Task: estimate the r²SCAN result for Ag2 Cd1 Si1 Te4 in I-42m.
Answer: elastic modulus C33 56.40 GPa, elastic modulus C44 19.72 GPa, Poisson's ratio (Hill) 0.352, polycrystalline longitudinal sound velocity 3.361 km/s, transverse wave speed cT in a polycrystalline solid 1.607 km/s and Debye temperature from elastic constants 170.2 K

Q: What does GGA-PBEsol give for ordered PbSe0.5Te0.5 in R-3m?
A: The elastic modulus C33 is 69.53 GPa, the elastic modulus C44 is 46.59 GPa, the Poisson's ratio (Hill) is 0.257, the polycrystalline longitudinal sound velocity is 3.227 km/s, the transverse wave speed cT in a polycrystalline solid is 1.845 km/s and the Debye temperature from elastic constants is 194.7 K.